First-principles data

orthorhombic CaNa2TeS4 [#74]
functional: HSE06
calculated band gap: 1.14 eV

rhombohedral MgGd2GeO6 [#148]
functional: HSE06
calculated band gap: 6.65 eV

orthorhombic Fe3Ba3O8 [#38]
functional: r2SCAN+U
calculated band gap: 0.00 eV

C26H36Br2N4O6 [P-1]
functional: HSE06
calculated band gap: 4.06 eV